DFT results

Compound, System, Theory, Remark, Calculated mean energy of the third-lowest majority-spin Mo d level in the gap (above the valence band edge) [eV], Calculated bottom of the third-lowest majority-spin Mo d level in the gap (above the valence band edge) [eV], Calculated top of the third-lowest majority-spin Mo d level in the gap (above the valence band edge) [eV], Filling of the third-lowest majority-spin Mo d level in the gap [%], Share on Mo of the third-lowest majority-spin Mo d level in the gap [%]
MgZnO2 (Pmc21) with Mo on 6.25% of the Zn sites (1.3×10²¹ cm⁻³), "ordered alloy, periodic array of neutral dopants, at the undoped r2SCAN lattice, site symmetry 1, no spin-orbit coupling", TASK on r2SCAN geometries, "not checked against measurements; another form is close in energy, and other methods may prefer it", 2.87, 2.80, 2.89, 100, 60